Calculated properties

According to DFT (r2SCAN), Ag2AlBSe4 in I-4 (remark: doubtful) has a lattice thermal conductivity perpendicular to the c axis at 300 K of 0.892 W/(m·K).
At the GFN1-xTB (tight binding) level, Si7Ge9 in P3m1 (uniaxial [0001] strain of +2.4%) shows a volume of 23.6 Å3/atom.
At the DFT (LDA) level, Mg4TeSe3 in P-43m shows an orientationally averaged effective hole mass (harmonic average) of 0.452 m0, a shear modulus (VRH average) of 14.60 GPa, an E_Hill of 39.75 GPa, a maximum zone-centre vibrational frequency of the computational cell of 318.9 cm-1, a mixing energy relative to MgTe and MgSe in the F-43m structure of 14.87 meV per atom and a ν_VRH of 0.361.
At the hybrid DFT (HSE06) level, SrPbTeO6 in P312 (+4.5% shear strain between [0001] and [11-20]) shows a calculated bandgap of 3.35 eV.
According to optPBE-vdW, Ba2SrNP in P4/mmm has a lowest optical phonon frequency at Γ (imaginary shown as negative) of -88.15 cm-1.
According to DFT (r2SCAN), Mg4NbO5 in I4/m (remark: without LO-TO splitting) has a highest optical phonon frequency at Γ of 573 cm-1.
According to DFT (PBEsol), Hf2TaV3N6 in R32 (at the lattice parameters of Hf2TaNb3N6) has a ρ_ph(300 K) in the ab plane of 121.6 μΩ cm, a phonon resistivity ρ_ph parallel to c at T = 300 K of 72.28 μΩ cm, an electron-phonon coupling parameter of 0.595 and an electron mean free path λ (300 K) of 2.205 nm.
At the rMS-RPBEl level, CuIn4P4Se in R3m shows a near-Fermi-level density of states (DOS, window half-width ≈ 0.2 eV) of 0.327 states/eV per atom.
At the hybrid DFT (HSE06) level, LiAgTe in Cmme shows a calculated bandgap of 2.64 eV.
According to DFT (PBEsol), Hf2TaN in Cmmm has a volume of 15.9 Å3/atom.
According to hybrid DFT (HSE06), YLuV2O8 in I-4m2 has a ΔH_f of -3.14 eV per atom.
According to TPSS, HfAsBi in P4/nmm has a near-Fermi-level density of states (DOS, window half-width ≈ 0.2 eV) of 0.230 states/eV per atom.
According to DFT (r2SCAN), Li2PtO3 in C2/m has an electron effective mass m* of 1.27 m0.
At the DFT (PBEsol) level, Li2CaCl2Br2 in Cmmm (remark: without LO-TO splitting) shows a highest optical phonon frequency at Γ of 316 cm-1.
According to BEEF-vdW, La2Al2SeS3 in Cm has an electron effective mass m* of 0.57 m0.
According to rev-vdW-DF2, Mg2PSb3 in Cmc2_1 has a ΔH_f of -0.01 eV per atom.